DFT results

AgAlCl4 in Pc / HISS / computed Eg (HISS) 5.84 eV / offset of the lowest direct gap above the band gap calculated with HISS 0.02 eV
Te6O11Cl2 in P2_1 / HISS / computed Eg (HISS) 4.70 eV / offset of the lowest direct gap above the band gap calculated with HISS 0.04 eV